Ag3Bi2AsSe6 [P-3m1]; DFT-PBE (remark: doubtful); density of states within about 0.4 eV of the Fermi energy: 0.097 states/eV per atom
Nb<sub>2</sub>S<sub>3</sub>Se [P-3m1], P-3m1 order with 20% unlike pairs; GFN1-xTB (tight binding); density of states within about 0.4 eV of the Fermi energy: 1.020 states/eV per atom; highest phonon frequency at q = 0 for the cell used in the calculation: 346.0 cm⁻¹; total energy with respect to the P3m1 configuration with 20% unlike-atom pairs: -1.641 meV atom⁻¹
TaNBr [P3m1], at 3 GPa; DFT (LDA); density of states within about 0.4 eV of the Fermi energy: 0.407 states/eV per atom
Ti<sub>7</sub>C<sub>3</sub>N<sub>4</sub> [R3m], +0.75% biaxial strain in the (11-20) plane; DFT-PBEsol; density of states within about 0.4 eV of the Fermi energy: 0.317 states/eV per atom; E<sub>strained</sub> − E<sub>unstrained</sub>: 1.981 meV atom⁻¹; mean biaxial stress (tension positive): 4.432 GPa
RhTi<sub>5</sub>Al<sub>6</sub> [P4/mmm]; DFT-PBEsol; density of states within about 0.4 eV of the Fermi energy: 0.787 states/eV per atom
HfZrTi<sub>2</sub>Se<sub>8</sub> [Pmm2], +1% biaxial strain in the (001) plane; DFT-r2SCAN (remark: doubtful: the average over energy may be far from the value at the Fermi level itself, and can even change the other way); density of states within about 0.4 eV of the Fermi energy: 0.235 states/eV per atom
SiSn [P3m1]; DFT-PBEsol; density of states within about 0.4 eV of the Fermi energy: 0.119 states/eV per atom
WTi<sub>3</sub>O<sub>8</sub> [Cm]; DFT-PBEsol; density of states within about 0.4 eV of the Fermi energy: 0.221 states/eV per atom
MnFe<sub>2</sub>Pt<sub>4</sub>Ni<sub>5</sub> [Pmmm]; DFT-r2SCAN; density of states within about 0.4 eV of the Fermi energy: 0.501 states/eV per atom; degree of spin polarisation around E<sub>F</sub>: -36.13 %; maximum atom-resolved spin moment: 3.851 Bohr magnetons
Hf<sub>3</sub>Ti<sub>4</sub>N<sub>7</sub> [R-3m], at 8 GPa; DFT-PBE; density of states within about 0.4 eV of the Fermi energy: 0.369 states/eV per atom
NbSi<sub>3</sub>C<sub>2</sub>Ge<sub>2</sub> [P3m1]; PW91; density of states within about 0.4 eV of the Fermi energy: 0.383 states/eV per atom
WTi<sub>2</sub>VS<sub>8</sub> [Cmm2], +3.6% biaxial strain in the (001) plane; TPSS; density of states within about 0.4 eV of the Fermi energy: 0.611 states/eV per atom
TaNb3O8 [Cmmm], +2% biaxial strain in the (001) plane, other dimensions held; DFT-PBE; density of states within about 0.4 eV of the Fermi energy: 0.468 states/eV per atom; mean biaxial stress (tension positive): 9.814 GPa
AgAlTe<sub>2</sub> (silver aluminium telluride) [Pm], +3% uniaxial strain along [100], other dimensions held; DFT-PBEsol (remark: doubtful: the average over energy may be far from the value at the Fermi level itself, and can even change the other way); density of states within about 0.4 eV of the Fermi energy: 0.479 states/eV per atom
W<sub>5</sub>Ge<sub>4</sub>Si<sub>6</sub> [Cm], +2% biaxial strain in the (001) plane, other dimensions held; DFT-PBEsol; density of states within about 0.4 eV of the Fermi energy: 0.196 states/eV per atom; mean biaxial stress (tension positive): 9.733 GPa
Pt<sub>2</sub>SSe<sub>3</sub> [Pm], Pm order with 42% unlike pairs; rev-vdW-DF2; density of states within about 0.4 eV of the Fermi energy: 0.284 states/eV per atom; energy relative to the ordered P2/m structure: -0.107 meV atom⁻¹
HfTiNbN<sub>3</sub> [P-3m1], +3% uniaxial strain along [0001], other dimensions held; DFT-PBEsol; density of states within about 0.4 eV of the Fermi energy: 0.408 states/eV per atom; E<sub>strained</sub> − E<sub>unstrained</sub>: 12.72 meV atom⁻¹; uniaxial stress (tension positive): 12.86 GPa
Mo3ReS8 [P-6m2], P = 6 GPa; r2SCAN+D3(BJ)-ATM; density of states within about 0.4 eV of the Fermi energy: 0.237 states/eV per atom
CoZn<sub>2</sub>O<sub>3</sub> [Cmc2<sub>1</sub>], spins ferromagnetic; DFT-PBEsol (remark: doubtful); density of states within about 0.4 eV of the Fermi energy: 0.326 states/eV per atom; degree of spin polarisation around E<sub>F</sub>: -92.39 %
Tl<sub>2</sub>Pb<sub>2</sub>CuO<sub>6</sub> [I4/mmm], at 7.5 GPa; DFT-PBE; density of states within about 0.4 eV of the Fermi energy: 0.124 states/eV per atom
As [Im-3m]; PBE+D3; density of states within about 0.4 eV of the Fermi energy: 0.535 states/eV per atom; total-energy difference E − E_Pm-3m: 355.0 meV atom⁻¹
HfTi<sub>2</sub>VO<sub>8</sub> [P2], +1% uniaxial strain along [010]; DFT (LDA) (remark: doubtful); density of states within about 0.4 eV of the Fermi energy: 0.277 states/eV per atom; degree of spin polarisation around E<sub>F</sub>: 79.10 %
TiTaNbCo<sub>9</sub> [P4mm], +1.6% biaxial strain in the (100) plane; DFT-PBEsol; density of states within about 0.4 eV of the Fermi energy: 1.275 states/eV per atom
Li<sub>8</sub>VO<sub>6</sub> [R-3], +1% biaxial strain in the (0001) plane; SCAN (remark: doubtful); density of states within about 0.4 eV of the Fermi energy: 0.189 states/eV per atom; degree of spin polarisation around E<sub>F</sub>: 100 %